Simulation summary

amorphous SiOCN with 11% H (modelled as Si40O40N18C10H14), reaction Si-O + NH3 → Si-NH2 + H-O of one molecule with one Si-O bond, at one 1.68 Å bond picked for a low transition state, with the attacked Si bonded to 2 O, 1 N and 1 C, and the leaving O to 2 Si at an angle of 153° to the bond by r²SCAN on r²SCAN+rVV10 geometries (remark: barely checked against measurements; the glass is a bond-switching model; other bonds change too; probably about 0.2 eV too low, to judge by coupled cluster on molecules; the highest of 2 saddles; includes the molecule's move from another atom, where it may react more easily) -> reaction barrier measured from the molecule's most stable state beside the bond 0.87 eV
Cl/Si(001)-(2×1) with one subsurface Ge atom under the active site, reaction SiCl2(g) + Cl* → SiCl3* (insertion in a surface bond) at a surface Si atom, 2.36 nm² surface cell by ωB97M-V//r²SCAN+rVV10 (remark: not checked against measurements) -> ΔE_ads before reaction (negative if bound) -0.31 eV, reaction energy relative to the separated reactants -1.50 eV
a-HfO2 with an OH site density of 6.7 sites/nm², H2 adsorbed on a full inhibitor layer of 3-hexyne (bound by hexyne + H* → C6H11*; 2.5 per nm²), 1.19 nm² supercell by rev-vdW-DF2//r²SCAN+rVV10 (remark: r2SCAN+rVV10 missed its lab check on layers' densities and losses; one patch of a glass that a learned potential made) -> adsorption energy of the intact molecule, negative when bound -0.08 eV
(Li, Al)-codoped w-ZnO with Li on 8.33% and Al on 8.33% of cation sites, zero external stress, random alloy modelled by one Zn40Li4Al4O48 SQS by r²SCAN+rVV10 -> mean atomic charge of Zn from Bader analysis 1.29 e, mean atomic charge of Li from Bader analysis 0.89 e, mean atomic charge of Al from Bader analysis 2.56 e, mean atomic charge of O from Bader analysis -1.36 e
tetragonal (P42/nmc) Hf0.5Zr0.5O2 with Lu on 12.5% of the cation sites and Nb on 12.5% of the cation sites, stress-free, one quasi-random Hf12Zr12Lu4Nb4O64 cell by hybrid DFT (HSE06) (remark: not checked against measurements) -> theoretical energy gap (counting any defect levels) 4.88 eV
Si4O5N2 on Si(001), Si dangling bond (backed by three Si, a centre of the Pb family) near the interface, 0.9 Å into the Si from interface 1 by DFT (r2SCAN) (remark: one site in one model; shallow levels aren't counted) -> equilibrium charge state for any Fermi level position in the Si gap 0.00 e
dimerized Si(100) (2×1) with a monolayer of H, one on each dimer atom, O atom (in CO2; bonded to C) of reacted CO2 (inserted into a surface Si-Si bond), θ = 0.85 nm⁻² by r²SCAN on r²SCAN+rVV10 geometries (remark: other products may be lower) -> ground-state Bader charge of O -1.14 e
gas-phase dissociation Nb(NtBu)F3⁻ → NbF3 + NtBu⁻ by ωB97M-V//ωB97X-D3(BJ) (remark: not checked against measurements; a ground state's spin is unsure) -> 0 K dissociation energy 6.11 eV
an O vacancy near the interface of amorphous Al2O3 on amorphous In3GaZn2O8, 4.2 Å into the amorphous In3GaZn2O8 from interface 2, at a site bonded to 3 In by hybrid DFT (HSE06) (remark: one site in one model; a metastable level; the glass itself may hold the carrier; this method missed its lab check; includes rebonding) -> optical (vertical) transition level ε_opt(+1→0) with respect to the valence band maximum of amorphous In3GaZn2O8 2.75 eV, reorganization energy in the final charge state, q = +1 → 0 0.78 eV, optical (vertical) transition level ε_opt(0→+1) with respect to the valence band maximum of amorphous In3GaZn2O8 0.84 eV, reorganization energy in the final charge state, q = 0 → +1 1.13 eV, configuration-coordinate difference ΔQ between the +1 and 0 charge states 13.1 amu^½ Å
In-Ga-Zn oxide (amorphous, 4:2:3 metal atomic ratio), O atom (bonded to 2 In and 2 Ga at 1.89 to 2.42 Å), defect-free, melt-quenched sample 4 by LAK on r²SCAN geometries (remark: such values missed their lab check; a learned potential made the glass) -> NQCC C_Q for ¹⁷O -2.07 MHz
Ga2O3 in the amorphous state, Ga atom (bonded to 4 O and 1 H; to 5 O without the defect; 1.92 Å from the defect) at an O vacancy holding two H (charge +2; as one H on metal and a hydroxyl; the missing O was bonded to 3 Ga; nearest metals Ga at 1.8 Å, Ga at 1.9 Å, Ga at 2.2 Å, Ga at 2.8 Å and Ga at 2.9 Å) by LAK on r²SCAN geometries (remark: such values missed their lab check; a learned potential made the glass) -> C_Q(⁷¹Ga) 8.4 MHz
unmodified gold (111), ordered monolayer of the thiol C4H10S (R-SH → RS* + ½ H2, R = butyl), molecules packed at 3.92 per nm², 2 to a cell by optB88-vdW on rev-vdW-DF2 geometries (remark: this kind of calculation missed its lab check; without the metal adatoms that real thiolates bind; such changes were mostly too negative; noisy by about 0.05 eV; without the herringbone reconstruction) -> work function shift relative to the uncoated surface -1.27 eV